| formula | space group | system | theory | remark | net spin moment of the cell [μB] | largest spin moment on one atom [μB] |
|---|---|---|---|---|---|---|
| InGa3Te2S2 | #156 | arsenic replacing tellurium (As_Te) (site 2 of 2), 1 of 8 replaced | r2SCAN+rVV10 | doubtful | 0.333 | 0.028 |
| double perovskite Ba2ZnWO6 | - | neutral tungsten-on-zinc antisite defect (W_Zn), 40-atom host supercell | LAK | - | 2 | 1.683 |